First-principles data

HgCuAl2O4 (P-6m2, hexagonal) was studied in SevenNet-l3i5 (machine-learned potential) (remark: without LO-TO splitting), where its highest zone-center phonon equals 730 cm⁻¹. Within AM05, TiSi2 (Fm-3m, cubic) (remark: without LO-TO splitting) is found to have a highest zone-center phonon of 315 cm⁻¹.